## bare Al(111), Zr atom (bonded to 4 N, and to 2 Al of the surface) of intact adsorbed Zr(NMe2)4, coverage 0.91 per nm²
r²SCAN+rVV10 results
minimum Zr–N bond length: 2.05 Å
maximum bond distance r_max(Zr–N): 2.39 Å
closest Zr–Al contact distance to the surface: 3.11 Å
longest Zr–Al bond length to the surface: 3.14 Å
z coordinate relative to the highest non-hydrogen atom of the slab without adsorbate: 2.9 Å

## reaction MoH2Cp2(g) + 2/3 Si3H8(g) → MoSi2(s) + 2 CpH(g) + 8/3 H2(g)
CCSD(T) with measured sublimation enthalpies and rev-vdW-DF2's formation energy of the solid results
heat of reaction at 298 K (ΔH): -2.22 eV

## vacancy-compensated Er-doped Pca2₁ ZrO₂, Er on 6.25% of cation sites and vacancies on 1.56% of O sites, clamped to the polar phase's (001) plane at -2% biaxial strain, in its own lowest orientation, one quasi-random Zr30Er2O63 cell
r²SCAN+rVV10 results
crystal volume per cation-sublattice site: 34.11 Å^3
half the trace of the in-plane stress tensor (tensile positive): -1.2 GPa

## nitrogen vacancy with added hydrogen near the interface of pseudomorphic Al₀.₂₅Ga₀.₇₅N on GaN(0001), 1.6 Å into the Al0.25Ga0.75N from interface 2, the N face, (000-1), of GaN against Al0.25Ga0.75N
HSE06 results
remark: one site in one model; this method missed its lab check
A_iso(69Ga) of the atom with the highest spin population, q = +1: 803.1 MHz

## α-aluminum(III) oxide in R-3c, substitutional As on the Al site (As(Al)), net spin 0 μB at charge 0 and 1 μB at charge -1
DD-r²SCAN results
remark: such values missed their lab check
vertical emission energy for recombination of a conduction band electron with the defect in charge state 0: 0.34 eV
vertical photoionization energy for electron emission from charge state -1: 5.41 eV
vertical photoluminescence energy for hole capture at charge -1: 4.74 eV
vertical photoionisation energy for hole release from charge state 0: 9.81 eV

## gallium zinc oxide (amorphous, 2 Ga per 1 Zn), O atom (bonded to 2 Ga and 1 Zn; to 2 Ga without the defect; 2.66 Å from the defect) at interstitial H (charge -1; as H on metal; nearest metals Zn at 1.6 Å, Ga at 1.8 Å, Ga at 2.9 Å, Zn at 3.1 Å and Zn at 3.2 Å)
r²SCAN results
remark: not checked against measurements; a learned potential made the glass; usually not the lowest form at this charge; without the cell's charged background, about 0.2 eV higher per unit of positive charge; with the core hole its sign may differ
ΔE_B(O 1s, initial state) with respect to the pristine-film O average: -0.32 eV
initial-state O 1s core-level shift (CLS) from the same atom's binding energy in the pristine structure: 0.05 eV

## MgZnO2 (Pmc21) with Al on 12.5% of the Mg sites (2.6×10²¹ cm⁻³), ordered alloy, periodic array of neutral dopants, at the undoped r2SCAN lattice, no spin-orbit coupling
r²SCAN results
remark: not checked against measurements
impurity potential seen by electrons 1.88 eV from E_C at a crystal momentum transfer of 0.96 Å⁻¹ (rms matrix element × V_cell): 17 eV Å³

## structurally distorted (100)-oriented cubic TaN with a bare surface, I atom (in I2Si; bonded to Si, and to Ta of the surface; one of 2 alike) of reacted SiI4 (split into I2Si (on Ta) and 2 × I (on Ta)), coverage 0.65 per nm²
PBEsol ΔSCF on r²SCAN+rVV10 geometries results
remark: not checked against measurements; the thin slab distorts; the surface is metastable, as it has a lower form; the slab is probably too thin, so it may be 0.4 eV off; other products may be lower
BE(I 3d5/2) + Φ(adsorbate-free surface) − BE(I 3d5/2, I bonded to Si in SiI₄ gas): -3.31 eV

## β-gallium sesquioxide in C2/m, substitutional Zn on the Ga site adjacent to substitutional Zn on the Ga site (Zn(Ga)–Zn(Ga)), charge -1, spin 1/2, on the Ga site with 4 O at a mean 1.84 Å and the Ga site with 4 O at a mean 1.84 Å, about Cs symmetry, nucleus: O with 1 Ga at 1.97 Å and 2 Zn at 1.99 Å, with the most spin
r²SCAN on HSE06 geometries results
remark: in a test radical the isotropic part was over 25% off the all-electron value
¹⁷O hyperfine coupling (A_xx + A_yy + A_zz)/3: -105 MHz
axial component of the ¹⁷O hyperfine tensor, (A∥ − A_iso)/2: -114 MHz

## shorted capacitor of polar (Pca21) Hf0.5Zr0.5O2 (001) on Ti-ended TiN(111) and under Nb-ended NbN(111), 8 cation planes thick, ordered alloy, rock-salt TiN and rock-salt NbN strained to fit the film, abrupt single-domain model, polarization counted from cubic fluorite
RPBE on r²SCAN+rVV10 geometries results
remark: not checked against measurements; an electrode reconstructed; a band edge may be pinned at the Fermi level; electrons in the film probably pin an interface's barrier; such voltages were far off in lab checks, mostly with the wrong sign
built-in voltage V_bi (top minus bottom electron barrier, D = 0): 0.05 V

## 4H-carborundum in P6₃mc, substitutional P on the C site adjacent to substitutional F on the C site (P(C)–F(C)), 4H polytype, charge +1, spin 1/2, on the quasi-cubic site of C and the quasi-cubic site of C, about C1 symmetry, nucleus: Si with 3 C at 1.86 to 1.88 Å, with the most spin
HSE06 results
net spin within the atom's Voronoi cell: 0.406 electrons
spin-up minus spin-down s occupation in the atom's PAW sphere: 0.044 electrons
integrated p spin density inside the atomic PAW sphere: 0.165 electrons
d-orbital spin population in the atom's PAW sphere: 0.004 electrons

## bare anatase TiO2(101), C atom (bonded to H, N and C; one of 2 alike) of intact adsorbed pyrrole, coverage 0.86 per nm²
HSE06 ΔSCF on r²SCAN+rVV10 geometries results
remark: not checked against measurements
core-level C 1s binding-energy shift (relative to C bonded to H, N and C in gaseous pyrrole): -0.35 eV

## Ti (titanium) in P6₃/mmc, diffusion of interstitial He, at the highest saddle for diffusion within the (001) plane, He next to 3 Ti
r²SCAN results
net Bader charge of helium: -0.21 e
He Bader volume: 4.7 Å^3

## aqueous cleavage of the Sn-O bond of Sn(CH3)2(OH)-OSn(OH)2CH3 (a cluster model of a tin-oxo resist) by HF with H3O⁺, 3 further explicit waters, etchant at 1 mol/L, its parts already together, a path on which the metal first binds the new group
PBE0-D3(BJ)/SMD//B3LYP-D4 results
remark: this method missed its lab check; the change with temperature is unreliable; a lower path may exist; the metal has fewer neighbors than in many solids, so may react far more easily than its film; the metal may hold too few waters; ωB97M-V's barriers on metals are below measured ones; forms with a further bridge, which can be much lower, were left out
common logarithm of the transition-state theory (TST) rate per bond per second with 1 molar pre-associated etchant at 80 °C: 6.7

## monoclinic zirconium(IV) oxide in P2₁/c, substitutional Sc on the Zr site adjacent to substitutional Sc on the Zr site (Sc(Zr)–Sc(Zr)), charge -1, spin 1/2, about C1 symmetry, nucleus: Sc with 7 O at 2.06 to 2.27 Å, part of the defect, 2.15 Å from the atom with the most spin
HSE06 results
remark: this charge is never the stable one
net spin within the atom's Voronoi cell: -0.010 electrons
spin-up minus spin-down s occupation in the atom's PAW sphere: -0.001 electrons
integrated p spin density inside the atomic PAW sphere: -0.002 electrons
d-orbital spin population in the atom's PAW sphere: -0.011 electrons

## Zn₂SnO₄ (P₄₁₂₂) with 6.25% of the Zn sites occupied by Al (1.5×10²¹ cm⁻³), periodic array of neutral dopants, site beside 6 O, at the undoped r2SCAN lattice, site symmetry 2, no spin-orbit coupling
r²SCAN results
remark: the same calculation in HSE06 missed its lab check
band-filling shift of the absorption edge for as many electrons in the rigid bands of the dopant-free host: 1.375 eV
electron effective mass from the plasma frequency (undoped host, rigid bands, same n): 0.471 mₑ
bare plasma frequency ω_p of the pristine host under rigid-band n-type doping to the same carrier density: 2.13 eV

## inward diffusion of N at the Cu(110) surface, 1.8 N atoms/nm², from its most stable site up to 2.15 Å deep to that 2.15 to 4.3 Å deep
RPBE on rescaled rev-vdW-DF2 geometries results
remark: the same calculation in rev-vdW-DF2 missed its lab check; a host atom moved far off its site; a whole plane shifted sideways, so it may depend on the slab's size
overall activation barrier E_a (not ZPE-corrected): 1.05 eV

## Ta in P42/mnm, Ir on Ta's site, the lowest of the inequivalent sites
optB86b-vdW on r²SCAN geometries results
remark: not checked against measurements
E_sol(Ir) vs. bulk Ir: -1.92 eV

## Zr(CH3O)(MeCp)2 adsorbed on Si-terminated ZrSi2(021) (axes c < a < b)
RPBE//rev-vdW-DF2 results
remark: the same calculation in rev-vdW-DF2 missed its lab check
formation energy relative to Zr(s), CH₄(g), H₂O(g) and H₂(g): 12.98 eV

## MnCl2(10-14), reaction Mn* + 2 Cl* + H2O(g) → Mn vacancy + MnCl(OH)(g) + HCl(g) at a top Mn atom (originally bonded to 5 Cl), 1.58 nm² cell
RPBE//r²SCAN+rVV10 results
remark: r2SCAN+rVV10 missed its lab check on which materials etch
overall reaction energy per removed atom: 1.89 eV

## SiO₂ (amorphous, surface OH: 4.1 nm⁻²), band of the bend of OH bonded to Si (the lower in wavenumber of 2 such; 3 modes per cell) at the reacting site before the step O-H* + O-Ru(C5H5)* → (O)2Ru* + CpH (earlier: RuCp2 binds at O-H and loses Cp as CpH), 1.5 nm² cell
rev-vdW-DF2 results
remark: such values missed their lab check in r2SCAN+rVV10; one small patch, and a learned potential made the glass
intensity-weighted average harmonic wavenumber: 840 cm^-1

## zinc-blende AlP in F-43m, Ag on Al's site, with the pure elements as reservoirs
HSE06 results
remark: not checked against measurements
defect formation enthalpy with the Fermi energy at midgap: 3.56 eV
most stable charge state with the Fermi level at midgap: -1 e
formation energy E_f of the defect with charge +1 for a Fermi level at the top of the valence band: 3.57 eV
formation energy E_f of the defect with charge 0 for a Fermi level at the top of the valence band: 3.82 eV
formation energy E_f of the defect with charge -1 for a Fermi level at the top of the valence band: 4.70 eV
formation energy E_f of the defect with charge -2 for a Fermi level at the top of the valence band: 6.09 eV

## amorphous In-Ga-Zn-O (In:Ga:Zn = 3:1:1), O atom (bonded to 3 In and 1 Ga at 1.86 to 2.32 Å), defect-free, quenched sample 8
r²SCAN results
remark: such values missed their lab check; a learned potential made the glass
nuclear quadrupole coupling constant C_Q of ¹⁷O: -2.97 MHz
quadrupole asymmetry parameter η: 0.35

## polar orthorhombic (Pca21) HfO2 with Y on 6.25% of the cation sites, Gd on 6.25% of the cation sites and compensating vacancies on 3.12% of the O sites, stress-free, one quasi-random Hf28Y2Gd2O62 cell, uniform polarization reversal with the polar and spacer layers swapping roles
LDA results
remark: the same calculation in r2SCAN+rVV10 missed its lab check; real films switch at far lower fields
intrinsic E_c from the steepest slope of the path (forward): 7.8 MV/cm
homogeneous-switching coercive field from the path's steepest slope, backward: 2.2 MV/cm

## clean (111) surface of iridium, band of the bend of CH bonded to two C and Ir (mixed with the C-C stretch of CH bonded to two C and Ir; the 3rd highest in wavenumber of 5 such; 2 modes per cell) at the reacting site before the step C5H5* + H* → CpH (earlier: CpH dissociates at a bond to H), 1.0 nm² cell
PBEsol results
remark: such values missed their lab check in r2SCAN+rVV10
intensity-weighted average harmonic wavenumber: 1029 cm^-1

## indium gallium oxide (amorphous, 1 In per 5 Ga), Ga atom (bonded to 4 O; 2.88 Å from the defect) at an O vacancy holding two H (charge +2; as one H on metal and a hydroxyl; the missing O was bonded to 3 Ga; nearest metals Ga at 1.9 Å, Ga at 2.2 Å, Ga at 2.3 Å, In at 3.5 Å and Ga at 3.7 Å)
LAK on r²SCAN geometries results
remark: such values missed their lab check; a learned potential made the glass
⁷¹Ga quadrupolar coupling constant C_Q: -15.3 MHz

## amorphous In-Ga-Zn oxide (In:Ga:Zn = 1:3:6), O atom (bonded to 2 Ga and 1 Zn; 2.68 Å from the defect) at an O vacancy holding two H (charge +2; as one H on metal and a hydroxyl; the missing O was bonded to 2 Ga and 1 Zn; nearest metals Ga at 1.8 Å, Ga at 1.9 Å, Zn at 2.6 Å, Zn at 3.2 Å and Ga at 3.4 Å)
r²SCAN results
remark: not checked against measurements; a learned potential made the glass; without the cell's charged background, about 0.2 eV higher per unit of positive charge; with the core hole its sign may differ
ΔE_B(O 1s, initial state) with respect to the pristine-film O average: 0.71 eV
initial-state O 1s core-level shift (CLS) from the same atom's binding energy in the pristine structure: 0.34 eV

## 2×1-reconstructed Si₀.₅Ge₀.₅(100) surface, one Cl per dimer atom, etch step (*GeCl)(*Si)2SiCl + Cl(g) → (*Si)2SiCl2 + *GeCl• (Cl• breaking the Si-Ge dimer bond, from the Si side), at a site where one Si atom starts bonded to Cl at 2.05, Si at 2.35, Si at 2.36, Ge at 2.47 Å, 1.22 nm² cell
HSE06-D3(BJ)//r²SCAN+rVV10 with a ωB97M-V cluster correction results
remark: not checked against measurements; one random arrangement of the alloy; without the halogen atom's spin-orbit coupling
E_ads of the reactant prior to reaction (more negative = stronger binding): -0.11 eV
reaction energy from the separated reactants to the product: -1.93 eV

## wurtzite GaN in P63mc, Li on Ga's site next to Mg on Ga's site, net spin 1 μB at charge -2 and 0 μB at charge -3
DD-r²SCAN + one-dimensional multiphonon theory with HSE06 coupling results
remark: the pair isn't bound at some charges; from an extrapolated curve; other routes probably dominate; such values missed their lab check badly, and real capture can be far faster
hole trapping cross-section at 300 K, direct multiphonon mechanism, trap charge -3 before capture: 2.7e-21 cm²

## interfacial S at coincident Ru(0001)/TaN(0001) (WC type, Ta-terminated), one solute atom per 1.01 nm², matched at 16:13 surface cells, rotated by 13.9°, TaN strained by 2.2% and 2.2%
r²SCAN results
remark: not checked against measurements; an idealized interface, with no sites tried inside the TaN
solute segregation energy to the lowest-energy site from a substitutional site in bulk Ru (negative if bound): -1.83 eV

## gaseous Zr(OMe)4(NHMe2), name: (dimethylamine)tetramethoxozirconium
binary-encounter-Bethe (BEB) theory on G0W0 levels//ωB97X-D3(BJ) results
remark: not checked against measurements
total electron-impact ionization cross section at 10 eV: 0.157 Å²
total electron-impact ionization cross section at 12 eV: 1.68 Å²
total electron-impact ionization cross section at 15 eV: 4.58 Å²
total electron-impact ionization cross section at 20 eV: 11.9 Å²
total electron-impact ionization cross section at 30 eV: 22.5 Å²
total electron-impact ionization cross section at 50 eV: 31.7 Å²

## the reaction CH3CH(CH3)OH* → CH3CH(CH3)O* + H* on Mo(110) precovered with 2.7 CH2CHCH2 per nm², 1.12 nm² cell
harmonic transition-state theory on RPBE//rev-vdW-DF2 results
remark: the barrier may be too high, as the path starts above the reactants' lowest state; may be too fast, as any rise to the separated fragments isn't counted; the reactant is unbound in this method, so this means little
log₁₀ of the forward rate constant k_f (s⁻¹) at 200 °C: 7.3
log₁₀ of the forward rate constant k_f (s⁻¹) at 300 °C: 8.3
log₁₀ of the forward rate constant k_f (s⁻¹) at 400 °C: 9.0